DFT results

The (100) surface of LiAgF2 [Pmn21] (9.4 Å film) was studied in HSE06@PBE, where its computed VBM–CBM gap equals 2.82 eV.
Within PBEsol, a (110) slab of PtNi$_{4}$Al$_{5}$ [No. 123] (6.1 Å thick) is found to have a D(E) averaged from about 0.2 eV below to about 0.2 eV above E$_{F}$ of 0.465 states/eV per atom.
Within PBEsol, Ni3Sn3Bi [Cm] is found to have a D(E) averaged from about 0.2 eV below to about 0.2 eV above E$_{F}$ of 0.451 states/eV per atom.
Within PBEsol, ScAlTaNbO$_{8}$ [No. 8] (remark: doubtful) is found to have a hole conductivity effective mass (directional harmonic mean) of 5.438 mₑ.
A neutral vacancy on the Si sublattice (V$_{Si}$) (site 14 of 15) in ordered Ge$_{0.0625}$Si$_{0.9375}$ [No. 8] (supercell of 48 atoms) was studied in HSE06 (remark: doubtful), where its total magnetization of the cell equals 2 μB.
Within PBE, a Ti-for-Zr substitution (Ti$_{Zr}$) in ZrWCO [No. 160] (site fraction 1/7) (remark: doubtful: it includes the strain energy of another functional's geometry) is found to have a ΔE$_{sub}$ of -0.22 eV.
A (110) slab of ordered Sc$_{0.5}$Al$_{0.5}$N [No. 123] (8.7 Å thick) was studied in HSE06, where its computed VBM–CBM gap equals 2.46 eV.
A (0001) slab of PtAu$_{2}$Cu$_{9}$ [No. 164] (19.2 Å thick) was studied in EAM (force field), where its surface formation energy equals 1.33 J m⁻².